Calculated properties

Formula, Space group, System, Method, Remark, Result
SrSn2O3, "Cmcm, no. 63", -, r2SCAN meta-GGA, -, calculated VBM–CBM gap 0.65 eV
(111) Ni6Zn2N surface, "Fm-3m, no. 225", slab thickness = 12.5 Å, DFT (PBEsol), -, calculated VBM–CBM gap 0.00 eV
ScZr3In3, "P63/m, no. 176", -, PET-MAD-S 1.6 (machine-learned potential), without LO-TO splitting, ω_max(Γ) 189 cm-1
Zr2W2C3, "R-3m, no. 166", -, N12, -, N(E) within ~0.4 eV of EF 0.324 states/eV per atom